DFT results

LDA gives a (010)-oriented Ti<sub>4</sub>CuSi<sub>4</sub> surface in C2/m (3.6 Å thin film) (remark: doubtful: it includes the strain energy of another functional's geometry) a surface energy σ of 2.71 J m⁻².

r2SCAN-L predicts that a Ga<sub>Sn</sub> center in AuCu<sub>4</sub>Sn in F-43m (site fraction 1/4) (remark: doubtful: it includes the strain energy of another functional's geometry) has a substitutional energy of -0.01 eV.

PBEsol predicts that CoPTe in P21/c (remark: without LO-TO splitting) has a top zone-centre optical mode of 393 cm⁻¹.

optB88-vdW predicts that LuCl<sub>2</sub>Br in C2/m has a calculated band gap of 3.95 eV.

r2SCAN+rVV10 gives a (110)-oriented MgMo<sub>4</sub>Ir<sub>5</sub> surface in P4/mmm (7.8 Å thin film) a work function Φ of 4.79 eV.

HSE06 predicts that a (001)-oriented Au<sub>3</sub>CuIn surface in P2<sub>1</sub>/c (8.3 Å thin film) (remark: doubtful) has a DOS near E<sub>F</sub> (about ±0.2 eV) of 0.289 states/eV per atom.

PET-OMAD-S (machine-learned potential) gives Ti<sub>2</sub>Rh<sub>3</sub> in I4/mmm a bulk modulus B of 196 GPa.

LDA gives a sheet of Nb2Mo2S3Se5 in Cm (1 layer) (remark: doubtful) an E<sub>vac</sub> − E<sub>VBM</sub> of 5.96 eV.

HSE06 gives a (010)-oriented KMnF<sub>4</sub> surface in P2<sub>1</sub>/c (3.8 Å thin film) a CBM depth below vacuum of 3.95 eV.

PET-OMAD-S (machine-learned potential) gives a v<sub>Ga</sub><sup>×</sup> center (site 1 of 3) in Ga<sub>3</sub>Al<sub>3</sub>P<sub>5</sub>Sb in P3m1 (36 atoms per supercell, pure elements as reference) an energy of formation of 4.02 eV.

EAM (force field) predicts that MgZr<sub>3</sub> in Pmmn has a cell volume per atom of 22.5 Å³/atom.

MACE-MPA-0+D3(BJ) (machine-learned potential) predicts that a Cd<sub>Al</sub> center in AgAlO<sub>2</sub> in Pna2<sub>1</sub> (site fraction 1/8) has a substitutional energy of 6.33 eV.